Simulation summary

At the r2SCAN level, Al2 Ge1 S1(1 0 2) surface [I-42d, No. 122] shows a γ_surf of 0.82 J/m².

According to r2SCAN, Cu3 Se2(1 0 1) surface [Imma, No. 74] has a γ_surf of 0.41 J/m².

At the r2SCAN level, scheelite-type LuVO4(0 0 1) surface shows a γ_surf of 0.86 J/m².

At the r2SCAN level, Ge2 Mn1 V1 Zr2(1 1 2) surface [P-4m2, No. 115] shows a γ_surf of 1.87 J/m².

At the r2SCAN level, the (10-11) surface of Mg2Ni2Ta2O9 [P-3c1] shows a γ_surf of 1.31 J/m².

According to r2SCAN+rVV10, Se5 Te1 W3(0 1 0) surface [Cmc21, No. 36] has a γ_surf of 1.24 J/m².

According to r2SCAN, the (010) surface of CaHf2N3 [Fddd] has a γ_surf of 1.31 J/m².

At the r2SCAN level, Co2 Ga2 Sc3 Zr1(2 1 1) surface [Pn-3m, No. 224] shows a γ_surf of 1.80 J/m².

At the r2SCAN+rVV10 level, Cl3 Cu2 I2 Li3 Si4 Sr8(0001) surface [R-3m, No. 166] shows a γ_surf of 0.29 J/m².

According to r2SCAN, Co1 Ga2 La3(0 0 1) surface [P4/mmm, No. 123] has a γ_surf of 1.00 J/m².

At the r2SCAN+rVV10 level, Cd1 Se3 Zn2(2 2 -1) surface [Cc, No. 9] shows a γ_surf of 0.66 J/m².

At the r2SCAN level, pyrochlore Dy2Ti2O7(1 1 1) surface shows a γ_surf of 1.27 J/m².

At the r2SCAN+rVV10 level, As1 Li1 Sr1(10-11) surface [P63/mmc, No. 194] shows a γ_surf of 0.84 J/m².

According to r2SCAN, the (110) surface of RaPdSi [P213] has a γ_surf of 0.78 J/m².

According to r2SCAN+rVV10, Pb1 S2 Sr1(1 0 0) surface [P4/mmm, No. 123] has a γ_surf of 0.65 J/m².

At the r2SCAN level, CrB-type ZrAl(1 1 2) surface [Cmcm, No. 63] shows a γ_surf of 1.89 J/m².

At the r2SCAN+U+rVV10 level, C1 Fe1 O6 Se1 Tl1(10-17) surface [R3, No. 146] shows a γ_surf of 0.41 J/m².

According to r2SCAN, orthorhombic SrHfO3(1 0 1) surface [Pnma, No. 62] has a γ_surf of 1.33 J/m².

According to r2SCAN, Co5 Si1(1 3 0) surface [Pmmn, No. 59] has a γ_surf of 2.00 J/m².

At the r2SCAN level, the (001) surface of Rb2Cu2TeS [P21/m] shows a γ_surf of 0.20 J/m².

At the r2SCAN level, the (112) surface of LaRhPdSi2 [I-4m2] shows a γ_surf of 1.30 J/m².

At the r2SCAN+rVV10 level, ordered AlSb0.5As0.5(1 0 0) surface [Pmn21, No. 31] shows a γ_surf of 0.72 J/m².

At the r2SCAN level, lanarkite-type Pb2MoO5(0 0 1) surface shows a γ_surf of 0.38 J/m².

At the r2SCAN+rVV10 level, the (201) surface of PaOI3 [C2/m] shows a γ_surf of 0.14 J/m².